r²SCAN+rVV10 gives AgBa$_2$PdSb$_2$ (P$\bar{6}$m2) a Ba 5d partial density of states at the Fermi level per eV per Ba atom of 0.13, a Pd 4d partial density of states at the Fermi level per eV per Pd atom of 0.24, an Ag 4d partial density of states at the Fermi level per eV per Ag atom of 0.061, a Sb 5s partial density of states at the Fermi level per eV per Sb atom of 0.012 and a Sb 5p partial density of states at the Fermi level per eV per Sb atom of 0.37.
r2SCAN meta-GGA predicts that Ag$_3$Ga$_2$La (Cmmm) has a La 5d partial density of states at the Fermi level per eV per La atom of 0.80, a La 4f partial density of states at the Fermi level per eV per La atom of 0.11, an Ag 4d partial density of states at the Fermi level per eV per Ag atom of 0.051, a Ga 4s partial density of states at the Fermi level per eV per Ga atom of 0.049 and a Ga 4p partial density of states at the Fermi level per eV per Ga atom of 0.38.
r2SCAN meta-GGA predicts that RhSi$_3$V$_{12}$ (Pmmm) has a V 3d partial density of states at the Fermi level per eV per V atom of 1.03, a Rh 4d partial density of states at the Fermi level per eV per Rh atom of 0.29 and a Si 3p partial density of states at the Fermi level per eV per Si atom of 0.15.
r2SCAN meta-GGA predicts that AlLa$_2$Si$_2$ (P4/mbm) has a La 5d partial density of states at the Fermi level per eV per La atom of 0.54, a La 4f partial density of states at the Fermi level per eV per La atom of 0.095, an Al 3p partial density of states at the Fermi level per eV per Al atom of 0.14 and a Si 3p partial density of states at the Fermi level per eV per Si atom of 0.20.
r2SCAN meta-GGA predicts that TiV$_2$W (Fm$\bar{3}$m) has a Ti 3d partial density of states at the Fermi level per eV per Ti atom of 0.74, a V 3d partial density of states at the Fermi level per eV per V atom of 1.02 and a W 5d partial density of states at the Fermi level per eV per W atom of 0.30.
r2SCAN meta-GGA gives Sr4Hf3IrO12 (P-1) a Sr 4d partial density of states at the Fermi level per eV per Sr atom of 0.009, a Hf 5d partial density of states at the Fermi level per eV per Hf atom of 0.025, an Ir 5d partial density of states at the Fermi level per eV per Ir atom of 1.00 and an O 2p partial density of states at the Fermi level per eV per O atom of 0.049.
r2SCAN meta-GGA predicts that ZrTi5Ga3 (P63/mcm) has a Zr 4d partial density of states at the Fermi level per eV per Zr atom of 0.90, a Ti 3d partial density of states at the Fermi level per eV per Ti atom of 1.03, a Ga 4s partial density of states at the Fermi level per eV per Ga atom of 0.016 and a Ga 4p partial density of states at the Fermi level per eV per Ga atom of 0.15.
r2SCAN meta-GGA gives Cu$_4$Ge$_4$ScY$_2$ (Immm) an Y 4d partial density of states at the Fermi level per eV per Y atom of 0.28, a Sc 3d partial density of states at the Fermi level per eV per Sc atom of 0.40, a Cu 3d partial density of states at the Fermi level per eV per Cu atom of 0.077, a Ge 4s partial density of states at the Fermi level per eV per Ge atom of 0.011 and a Ge 4p partial density of states at the Fermi level per eV per Ge atom of 0.16.
r2SCAN meta-GGA predicts that Co$_3$CrNi$_2$ (C2/m) has a Cr 3d partial density of states at the Fermi level per eV per Cr atom of 0.59, a Co 3d partial density of states at the Fermi level per eV per Co atom of 0.80 and a Ni 3d partial density of states at the Fermi level per eV per Ni atom of 0.45.
r2SCAN meta-GGA predicts that Al$_4$Pd$_2$Y (Pnma) has an Y 4d partial density of states at the Fermi level per eV per Y atom of 0.65, a Pd 4d partial density of states at the Fermi level per eV per Pd atom of 0.14 and an Al 3p partial density of states at the Fermi level per eV per Al atom of 0.29.
r2SCAN meta-GGA gives AlMn$_2$Zn (P4/mmm) a Mn 3d partial density of states at the Fermi level per eV per Mn atom of 0.72, a Zn 3d partial density of states at the Fermi level per eV per Zn atom of 0.015 and an Al 3p partial density of states at the Fermi level per eV per Al atom of 0.25.
r2SCAN meta-GGA gives As$_2$EuLaPd$_2$ (P$\bar{3}$m1) an As 4p partial density of states at the Fermi level per eV per As atom of 0.26.